{"compound": "bare rutile TiO2(110)", "system": "ordered monolayer of the thiol C6HF5S (R-SH → RS* + H*, R = pentafluorophenyl, H* on a surface anion)", "method": "optB88-vdW on rev-vdW-DF2 geometries", "remark": "not checked against measurements; sensitive to the slab's thickness; a small difference, which magnifies errors; at one density or more, not every molecule is bonded to the surface; at one density or more, protons moved, so the layer isn't quite the equation's product", "grafting energy per additional molecule between grafting densities of 2.61 and 3.49 nm⁻² (negative = favourable) [eV]": -1.1}
{"compound": "the aqueous cleavage of the Ge-Si bond of GeH2(SiH3)-SiH3 (a cluster model of SiGe) by F⁻", "system": "2 further explicit waters, etchant at 1 mol/L, direct path with no adduct", "method": "ωB97M-V/SMD//B3LYP-D4", "remark": "this method missed its lab check; the change with temperature is unreliable; ωB97M-V's barriers for Ge and SiGe are far above those from measured etch rates", "overall free-energy barrier ΔG‡ (80 °C, largest climb from the reactants or any earlier minimum) [kJ/mol]": 161.1, "log10 k (Eyring, per bond, k in s⁻¹, 80 °C, 1 M etchant)": -11.0}
{"compound": "breaking of the Mo-O bond in a cluster model of MoO3, MoO2(OH)-OMoO2OH, on reaction with H3PO4 in the aqueous phase", "system": "no further explicit waters, etchant at 1 mol/L, a path on which the metal first binds the new group", "method": "PBE0-D3(BJ)/SMD//B3LYP-D4", "remark": "this method missed its lab check; the change with temperature is unreliable; the metal has fewer neighbors than in many solids, so may react far more easily than its film; the metal may hold too few waters; ωB97M-V's barriers on metals are below measured ones; forms with a further bridge, which can be much lower, were left out", "log10 k (Eyring, per bond, k in s⁻¹, 80 °C, 1 M etchant)": 7.7, "log10 k (Eyring, per bond, k in s⁻¹, 160 °C, 1 M etchant)": 6.9}
{"compound": "W replacing Al at the coincidence interface between Al3Sc(111) and Ru(0001)", "system": "substituting for Al 1.1 Å from the interface plane, one solute atom per 0.87 nm², matched at 3:13 surface cells, rotated by 16.1°, Ru strained by 2.7% and 2.7%", "method": "r2SCAN", "remark": "not checked against measurements; an idealized interface, with no sites tried inside the Ru", "segregation energy relative to a substitutional site in bulk Al3Sc (negative = favorable segregation) [eV]": 0.04}